Computed values

PBEsol predicts that rhombohedral Cr1 Fr1 Se2 (No. 166) has a θ$_{D}$ from elastic constants of 227.5 K. PBEsol predicts that tetragonal O6 Sc1 Ta1 Ti1 (No. 102) has a θ$_{D}$ from elastic constants of 604.2 K.